LaRe2Si2 [Imma]
functional: r²SCAN
Fermi-level DOS projected onto La 5d orbitals (per eV per La atom): 0.24
Fermi-level DOS projected onto La 4f orbitals (per eV per La atom): 0.057
Fermi-level DOS projected onto Re 5d orbitals (per eV per Re atom): 0.45
Fermi-level DOS projected onto Si 3p orbitals (per eV per Si atom): 0.097

Nb3WB4 [Pm]
functional: r²SCAN
Fermi-level DOS projected onto Nb 4d orbitals (per eV per Nb atom): 0.45
Fermi-level DOS projected onto W 5d orbitals (per eV per W atom): 0.46
Fermi-level DOS projected onto B 2p orbitals (per eV per B atom): 0.074

VRhAu [#63]
functional: r²SCAN
Fermi-level DOS projected onto V 3d orbitals (per eV per V atom): 0.94
Fermi-level DOS projected onto Rh 4d orbitals (per eV per Rh atom): 0.46
Fermi-level DOS projected onto Au 5d orbitals (per eV per Au atom): 0.093

Yb3Cu2O4Br2 [I4/mmm]
functional: r²SCAN+rVV10
Fermi-level DOS projected onto Yb 5d orbitals (per eV per Yb atom): 0.034
Fermi-level DOS projected onto Yb 4f orbitals (per eV per Yb atom): 4.13
Fermi-level DOS projected onto Cu 3d orbitals (per eV per Cu atom): 0.29
Fermi-level DOS projected onto O 2p orbitals (per eV per O atom): 0.13
Fermi-level DOS projected onto Br 4p orbitals (per eV per Br atom): 0.015

Mn<sub>3</sub>RhAs<sub>4</sub> [#10]
functional: r²SCAN
Fermi-level DOS projected onto Mn 3d orbitals (per eV per Mn atom): 0.28
Fermi-level DOS projected onto Rh 4d orbitals (per eV per Rh atom): 0.34
Fermi-level DOS projected onto As 4s orbitals (per eV per As atom): 0.032
Fermi-level DOS projected onto As 4p orbitals (per eV per As atom): 0.31

Ba<sub>2</sub>YBi<sub>2</sub> [#72]
functional: r²SCAN+rVV10
Fermi-level DOS projected onto Ba 5d orbitals (per eV per Ba atom): 0.44
Fermi-level DOS projected onto Y 4d orbitals (per eV per Y atom): 0.77
Fermi-level DOS projected onto Bi 6s orbitals (per eV per Bi atom): 0.008
Fermi-level DOS projected onto Bi 6p orbitals (per eV per Bi atom): 0.057

Mg<sub>2</sub>RhSn [#194]
functional: r²SCAN
Fermi-level DOS projected onto Rh 4d orbitals (per eV per Rh atom): 0.37
Fermi-level DOS projected onto Sn 5s orbitals (per eV per Sn atom): 0.037
Fermi-level DOS projected onto Sn 5p orbitals (per eV per Sn atom): 0.51

HfIrGa2 [Cmcm]
functional: r²SCAN
Fermi-level DOS projected onto Hf 5d orbitals (per eV per Hf atom): 0.58
Fermi-level DOS projected onto Ir 5d orbitals (per eV per Ir atom): 0.35
Fermi-level DOS projected onto Ga 4s orbitals (per eV per Ga atom): 0.015
Fermi-level DOS projected onto Ga 4p orbitals (per eV per Ga atom): 0.17

Ag<sub>2</sub>Zn<sub>5</sub> [#12]
functional: r²SCAN
Fermi-level DOS projected onto Ag 4d orbitals (per eV per Ag atom): 0.027
Fermi-level DOS projected onto Zn 3d orbitals (per eV per Zn atom): 0.004

MgPd2Zn [P4/mmm]
functional: r²SCAN
Fermi-level DOS projected onto Pd 4d orbitals (per eV per Pd atom): 0.10
Fermi-level DOS projected onto Zn 3d orbitals (per eV per Zn atom): 0.006

SrIrGa<sub>2</sub> [#166]
functional: r²SCAN
Fermi-level DOS projected onto Sr 4d orbitals (per eV per Sr atom): 0.41
Fermi-level DOS projected onto Ir 5d orbitals (per eV per Ir atom): 0.29
Fermi-level DOS projected onto Ga 4s orbitals (per eV per Ga atom): 0.022
Fermi-level DOS projected onto Ga 4p orbitals (per eV per Ga atom): 0.31

MgRu<sub>2</sub>Si [#225]
functional: r²SCAN
Fermi-level DOS projected onto Ru 4d orbitals (per eV per Ru atom): 1.39
Fermi-level DOS projected onto Si 3p orbitals (per eV per Si atom): 0.17